First-principles data

## Pt4TeSe3 in Cm, spin-orbit: if heavy
the Boltzmann equation for a metal (r²SCAN, scaled by Ziman's formula, with PBEsol's spin-orbit correction) results
phonon-limited resistivity at 77 K from the Ziman formula (r2SCAN, including any spin-orbit correction): 5.21 μΩ cm

## Hf4Al4C7 in P-3m1, spin-orbit: if heavy
the Boltzmann equation for a metal (r²SCAN, scaled by Ziman's formula, with PBEsol's spin-orbit correction) results
phonon-limited resistivity at 77 K from the Ziman formula (r2SCAN, including any spin-orbit correction): 2.34 μΩ cm

## Hf4BN3 in Pm-3m, spin-orbit: if heavy
the Boltzmann equation for a metal (r²SCAN, scaled by Ziman's formula, with PBEsol's spin-orbit correction) results
phonon-limited resistivity at 77 K from the Ziman formula (r2SCAN, including any spin-orbit correction): 2.77 μΩ cm

## Ti2TlC in P63/mmc, spin-orbit: if heavy
the Boltzmann equation for a metal (r²SCAN, scaled by Ziman's formula, with PBEsol's spin-orbit correction) results
phonon-limited resistivity at 77 K from the Ziman formula (r2SCAN, including any spin-orbit correction): 1.35 μΩ cm